- VNbN2 (space group No. 156): MACE-MPA-0 (machine-learned potential) (remark: doubtful: it relaxed to a cell whose proportions differ from the given one's by over 8%) bulk modulus 177 GPa
- Al4AgCo (space group No. 166), gallium atom occupying a cobalt lattice site (Ga_Co), substitution level 1/4: DFT (LDA) (remark: doubtful: it includes the strain energy of another functional's geometry) energy of substitution 0.73 eV
- Ni3Fe3CoMn (space group No. 115): DFT-PBE ΔE_f 0.04 eV/atom
- Al7Cu (11-20) surface (space group No. 166), 7.1 Å thick: DFT (LDA) DOS within ~0.2 eV of E_F 0.405 states/eV per atom
- Al2NiNb (100) surface (space group No. 119), 7.5 Å thick: DFT-PBE vacuum work function 3.99 eV
- NiRuSi2, (110)-oriented film, t ≈ 8 Å, outermost Ru atoms replaced with Co: DFT-PBEsol theoretical electronic band gap 0.00 eV
- L10 PtPd (101) surface (space group No. 123), 13.5 Å thick: r2SCAN+D3(BJ)-ATM vacuum work function 5.49 eV
- rutile (titanium(IV) oxide): DFT-HSE06 theoretical electronic band gap 3.26 eV; vs measured: band gap 3.05 eV (rutile, crystalline)
- PdPtSi2 (010) surface (space group No. 26), 12.2 Å thick: DFT-PBE surface energy 1.87 J/m2
- zinc-blende gallium monophosphide (110) surface (space group No. 216), 11.7 Å thick: DFT-PBEsol theoretical electronic band gap 1.07 eV; vs measured: GaP (F-43m): band gap 2.3 eV (p-type)
- cesium sodium yttrium fluoride (space group No. 225), sulfur atom occupying a fluorine lattice site (S_F), 8.33% S substitution: revPBE theoretical width of the largest electronic gap close to E_F 3.969 eV, theoretical gap between the highest occupied and lowest unoccupied levels 0.412 eV
- LaCrO3 (space group R-3c): DFT (LDA) largest on-site spin moment 2.694 μB; vs measured: LaCrO3 (orthorhombic perovskite, Pnma): ordered moment 2.5 μB (for Cr, neutron diffraction)
- W2SeTe3 (space group No. 156), neutral tellurium monovacancy (V_Te) (site 3 of 3), supercell size: 24 atoms: rev-vdW-DF2 mean radial shift ⟨Δr⟩ of the defect's first neighbours (negative if inward) -0.189 Å, displacement d_max of the most displaced host atom 0.239 Å
- ZrHfCo4Si4 (space group No. 65): DFT (LDA) DOS within ~0.4 eV of E_F 0.550 states/eV per atom
- WC-type niobium(III) nitride (11-20) surface, 5.9 Å thick: DFT-PBEsol vacuum work function 4.09 eV; vs measured: NbN (phase not stated): work function 3.92 eV
- ZrSiC2 (space group No. 160): DFT-PBEsol lattice constant a 3.286 Å, c 16.89 Å